Q: What does DFT-r2SCAN give for an O atom (bonded to 3 Ga and 1 Zn; 3.34 Å from the defect) at an O vacancy holding one H (charge +1; as H on metal; the missing O was bonded to 3 Ga; nearest metals Ga at 1.8 Å, Ga at 1.8 Å, Ga at 2.0 Å, Zn at 2.9 Å and Ga at 3.0 Å) in amorphous gallium zinc oxide with an atomic Ga:Zn ratio of 5:1 (remark: such values missed their lab check; a learned potential made the glass)?
A: The ¹⁷O quadrupole coupling constant (C_Q) is 2.62 MHz and the asymmetry parameter η of the electric field gradient tensor is 0.31.

Task: estimate the DFT-r2SCAN result for an O atom (bonded to 3 In at 2.08 to 2.10 Å) (the lower in coupling of 2 such) in amorphous indium zinc oxide with an atomic In:Zn ratio of 5:1 (pristine, quenched model 3) (remark: such values missed their lab check; a learned potential made the glass; the sign means little, as η is near 1).
Answer: ¹⁷O quadrupole coupling constant (C_Q) -5.26 MHz and asymmetry parameter η of the electric field gradient tensor 0.97

Task: estimate the LAK on r2SCAN geometries result for an O atom (bonded to 2 In, 1 Ga and 1 Zn; 3.35 Å from the defect) at an O vacancy holding one H (charge -1; as H on metal; the missing O was bonded to 1 In, 1 Ga and 2 Zn; nearest metals Zn at 1.3 Å, Ga at 1.9 Å, Zn at 1.9 Å, In at 2.6 Å and Ga at 3.2 Å) in amorphous InGaZnO$_4$ cooled from the melt at 3 K/ps (remark: such values missed their lab check; a learned potential made the glass; it may ionize in a larger cell; metals trap two of the electrons, and in HSE06 such forms are almost never as stable as charge +1).
Answer: ¹⁷O quadrupole coupling constant (C_Q) 4.80 MHz

Task: estimate the LAK on r2SCAN geometries result for an O atom (bonded to 1 In, 1 Ga and 1 Zn; 3.56 Å from the defect) at an O vacancy (charge 0; the missing O was bonded to 3 In; nearest metals In at 1.9 Å, In at 1.9 Å, In at 2.5 Å, In at 3.0 Å and Ga at 3.4 Å) in amorphous multicomponent oxide with In, Ga and Zn cations in a mole ratio of 3:2:1 (remark: such values missed their lab check; a learned potential made the glass).
Answer: ¹⁷O quadrupole coupling constant (C_Q) 5.75 MHz

Q: What does LAK on r2SCAN geometries give for an O atom (bonded to 4 In; 3.82 Å from the defect) at interstitial H (charge +1; as a hydroxyl; nearest metals In at 2.7 Å, In at 2.7 Å, In at 2.7 Å, In at 3.2 Å and In at 3.8 Å) in non-crystalline In$_2$O$_3$ (remark: such values missed their lab check; a learned potential made the glass; the structure isn't a minimum in HSE06)?
A: The ¹⁷O quadrupole coupling constant (C_Q) is 1.99 MHz.

Q: What does DFT-r2SCAN give for an O atom (bonded to 2 In and 2 Zn; 3.61 Å from the defect) at an O vacancy with one H 2.0 Å away (charge -1; as H on metal; the missing O was bonded to 1 In and 3 Zn; the metals nearest to the vacant site are In at 1.6 Å, Zn at 1.9 Å, Zn at 2.1 Å, Zn at 2.6 Å and Zn at 3.3 Å) in amorphous indium zinc oxide with an atomic In:Zn ratio of 1:1 (remark: such values missed their lab check; a learned potential made the glass; it may ionize in a larger cell; metals trap two of the electrons, and in HSE06 such forms are almost never as stable as charge +1)?
A: The ¹⁷O quadrupole coupling constant (C_Q) is 3.65 MHz and the asymmetry parameter η of the electric field gradient tensor is 0.49.

Task: estimate the HSE06 on r2SCAN geometries result for an O atom (bonded to 1 Ga and 3 Zn; 3.86 Å from the defect) at interstitial H (charge -1; as a hydroxyl; nearest metals Zn at 2.5 Å, In at 2.5 Å, Zn at 2.5 Å, Zn at 2.6 Å and In at 2.7 Å) in amorphous In-Ga-Zn oxide (In:Ga:Zn = 2:1:3) (remark: such values missed their lab check; a learned potential made the glass; it may ionize in a larger cell; metals trap two of the electrons, and in HSE06 such forms are almost never as stable as charge +1).
Answer: ¹⁷O quadrupole coupling constant (C_Q) 0.99 MHz

Task: estimate the DFT-r2SCAN result for an O atom (bonded to 3 Ga at 1.81 to 1.97 Å) (the higher in coupling of 2 such) in non-crystalline Ga$_2$O$_3$ (pristine, quenched model 7) (remark: such values missed their lab check; a learned potential made the glass).
Answer: ¹⁷O quadrupole coupling constant (C_Q) 4.63 MHz and asymmetry parameter η of the electric field gradient tensor 0.51